First-principles data

1. AlGeTaO6 (space group P42nm, #102), ε = +3% along [001], all other strain components zero: DFT (r2SCAN) CBM effective mass 0.74 mₑ
2. Cd2SnSiAs4 (space group I-42m, #121): DFT (r2SCAN) electronic density of states near the Fermi level (within about 0.2 eV) 0.054 states/eV per atom
3. Cs2TlPO4 (space group Imm2): DFT (r2SCAN) formation energy per atom -2.15 eV/atom
4. MnZnF4 (space group C2/c): DFT (PBEsol) volume 11.6 A^3/atom